DFT results

Calculations on Ga substituting for Si neighboring P substituting for Si in quartz (SiO2) (P3_221) (charge -1, spin 1/2, about C1 symmetry, nucleus: O with 1 P at 1.60 Å and 1 Si at 1.61 Å, 1.6 Å from the atom with the most spin) with HSE06 (remark: this charge is never the stable one) yield a PAW-sphere p spin population of the atom of 0.016 electrons. With HSE06, we obtain for F on O's site next to interstitial H in monoclinic HfO2 (P21/c) (charge -1, spin 1/2, on the O site with 3 Hf at a mean 2.08 Å, about C1 symmetry, nucleus: O with 3 Hf at 2.01 to 2.11 Å, 3.53 Å from the atom with the most spin) (remark: this charge is never the stable one) a PAW-sphere p spin population of the atom of 0.013 electrons.